1. As<sub>3</sub>Ba<sub>3</sub>In (#64): r²SCAN+rVV10 number of 5p electrons per barium atom in filled states 6.0, barycentre of the filled part of the Ba 5p band referenced to the valence band edge E<sub>v</sub> -13.18 eV, number of 5s electrons per indium atom in filled states 1.1, barycentre of the filled part of the In 5s band referenced to the valence band edge E<sub>v</sub> -5.93 eV, number of 5p electrons per indium atom in filled states 2.0, number of 4s electrons per arsenic atom in filled states 1.7
2. Al<sub>2</sub>LaZn (#62): r²SCAN number of 3p electrons per aluminum atom in filled states 2.5, centre of gravity of the occupied Al 3p states with respect to the Fermi energy -2.37 eV
3. AsBi<sub>3</sub>O<sub>7</sub> (#2): r²SCAN number of 4p electrons per arsenic atom in filled states 1.2, barycentre of the filled part of the As 4p band referenced to the valence band edge E<sub>v</sub> -5.84 eV, number of 2p electrons per oxygen atom in filled states 5.0, barycentre of the filled part of the O 2p band referenced to the valence band edge E<sub>v</sub> -2.94 eV
4. CaGeSi (#166): r²SCAN number of 4s electrons per germanium atom in filled states 1.5, centre of gravity of the occupied Ge 4s states with respect to the Fermi energy -9.16 eV, number of 4p electrons per germanium atom in filled states 3.2, centre of gravity of the occupied Ge 4p states with respect to the Fermi energy -3.47 eV, number of 3p electrons per silicon atom in filled states 3.1, centre of gravity of the occupied Si 3p states with respect to the Fermi energy -3.33 eV
5. AlAu<sub>4</sub>Sn<sub>5</sub> (#12): r²SCAN number of 5d electrons per gold atom in filled states 9.6, centre of gravity of the occupied Au 5d states with respect to the Fermi energy -5.30 eV, number of 3p electrons per aluminum atom in filled states 2.2, centre of gravity of the occupied Al 3p states with respect to the Fermi energy -4.77 eV, number of 5s electrons per tin atom in filled states 1.7, centre of gravity of the occupied Sn 5s states with respect to the Fermi energy -6.87 eV
6. Ac<sub>2</sub>HgIr (#166): r²SCAN number of 6d electrons per actinium atom in filled states 2.2, centre of gravity of the occupied Ac 6d states with respect to the Fermi energy -2.29 eV, number of 5f electrons per actinium atom in filled states 0.4, centre of gravity of the occupied Ac 5f states with respect to the Fermi energy -2.11 eV, number of 5d electrons per iridium atom in filled states 8.0, centre of gravity of the occupied Ir 5d states with respect to the Fermi energy -2.36 eV
7. CeLiO<sub>12</sub>P<sub>4</sub> (#15): r²SCAN+U number of 5d electrons per cerium atom in filled states 1.0, barycentre of the filled part of the Ce 5d band referenced to the valence band edge E<sub>v</sub> -6.09 eV, number of 4f electrons per cerium atom in filled states 1.2, barycentre of the filled part of the Ce 4f band referenced to the valence band edge E<sub>v</sub> -0.21 eV, number of 3p electrons per phosphorus atom in filled states 1.0, barycentre of the filled part of the P 3p band referenced to the valence band edge E<sub>v</sub> -7.70 eV
8. monoclinic Ba<sub>2</sub>MgO<sub>7</sub>Si<sub>2</sub>: r²SCAN number of 5p electrons per barium atom in filled states 5.9, barycentre of the filled part of the Ba 5p band referenced to the valence band edge E<sub>v</sub> -10.10 eV, number of 3p electrons per silicon atom in filled states 0.9, barycentre of the filled part of the Si 3p band referenced to the valence band edge E<sub>v</sub> -3.53 eV, number of 2p electrons per oxygen atom in filled states 5.3, barycentre of the filled part of the O 2p band referenced to the valence band edge E<sub>v</sub> -1.92 eV
9. Al<sub>3</sub>Ba<sub>4</sub>Ga (#25): r²SCAN number of 3p electrons per aluminum atom in filled states 2.8, centre of gravity of the occupied Al 3p states with respect to the Fermi energy -1.48 eV
10. C10H12N4O5S2Zn (C2/c): r²SCAN+rVV10 number of 2p electrons per nitrogen atom in filled states 3.9, barycentre of the filled part of the N 2p band referenced to the valence band edge E<sub>v</sub> -5.54 eV, number of 1s electrons per hydrogen atom in filled states 0.5, barycentre of the filled part of the H 1s band referenced to the valence band edge E<sub>v</sub> -7.10 eV, number of 3p electrons per sulfur atom in filled states 3.8, barycentre of the filled part of the S 3p band referenced to the valence band edge E<sub>v</sub> -3.88 eV
11. Ga<sub>5</sub>Y<sub>3</sub> (#63): r²SCAN number of 4d electrons per yttrium atom in filled states 2.1, centre of gravity of the occupied Y 4d states with respect to the Fermi energy -1.99 eV, number of 4s electrons per gallium atom in filled states 1.1, centre of gravity of the occupied Ga 4s states with respect to the Fermi energy -6.18 eV, number of 4p electrons per gallium atom in filled states 2.1, centre of gravity of the occupied Ga 4p states with respect to the Fermi energy -2.61 eV
12. AlAuCu<sub>2</sub> (#123): r²SCAN number of 3d electrons per copper atom in filled states 9.8, centre of gravity of the occupied Cu 3d states with respect to the Fermi energy -3.24 eV, number of 5d electrons per gold atom in filled states 9.6, centre of gravity of the occupied Au 5d states with respect to the Fermi energy -5.80 eV, number of 3p electrons per aluminum atom in filled states 2.7, centre of gravity of the occupied Al 3p states with respect to the Fermi energy -4.28 eV